Computed values

Q: What does a collision-limit estimate on CCSD(T)//PBE0-D3(BJ) give for the gas-phase reaction PtCl3 → PtCl2 + Cl (remark: not checked against measurements; spin-orbit coupling is treated only roughly; the program warned about an electronic state)?
A: The log10 of the upper limit to the high-pressure-limit rate constant (s⁻¹) at 300 °C is -0.7 and the log10 of the upper limit to the high-pressure-limit rate constant (s⁻¹) at 400 °C is 1.7.

Q: What does one-shot HSE06 on r2SCAN+rVV10 orbitals and geometries give for a free-standing (110)-cut membrane of rutile-structured TiO2 (P42/mnm) comprising 6 cationic layers (unpassivated slab, 2×1 in-plane supercell, 2 Gd in place of Ti and 1 missing O per 38 Å², dopants in the second cation plane) (remark: not checked against measurements; the k-mesh can miss a band edge; 4f levels left out)?
A: The ionization energy (IE) on the side nearer the dopant atoms is 8.66 eV and the IP (far surface) is 8.38 eV.

Q: What does a mean-field microkinetic model on r2SCAN+rVV10//rev-vdW-DF2 (worse than guessing on published processes) give for the Ru(EtCp)(DMPD)–purge–O2–purge sequence for thermal ALD of Ru on a Ru(10-15) substrate (doses: 10 Pa for 2 s then 100 Pa for 10 s, with 5 s purges, dmpd: 2,4-dimethylpentadienyl) (remark: this model missed its lab check; every site acts as a step edge in the model; the precursor already loosens a ligand as it lands; the model has no sink for the precursor's carbon, so any that stays limits growth; saturation is unsure, as dense layers rebuild the surface; self-limited growth)?
A: The net growth per cycle (GPC) of Ru at 200 °C is 1.4 atoms/nm², the net growth per cycle (GPC) of Ru at 300 °C is 1.5 atoms/nm² and the net growth per cycle (GPC) of Ru at 400 °C is 1.8 atoms/nm².

Task: estimate the hybrid DFT (HSE06) result for an Au dopant on a Zr site (Au_Zr) in baddeleyite (zirconia) (M_tot = 1 μ_B at q = 0, M_tot = 0 μ_B at q = -1) (remark: one charge is never the lowest (negative U)).
Answer: configuration-coordinate difference ΔQ between the q = 0 and q = -1 equilibrium geometries 2.78 amu^½ Å and max. atomic displacement, 0/-1 0.22 Å